Calculated properties

[r²SCAN] Fe75Ta16W9 metallic glass (remark: a learned potential made the glass; this method failed its lab check): vibrational thermal conductivity at 300 K = 0.59 W/(m K)
[r²SCAN] amorphous Co54B26Fe20 (remark: a learned potential made the glass; this method failed its lab check): vibrational thermal conductivity at 300 K = 0.92 W/(m K)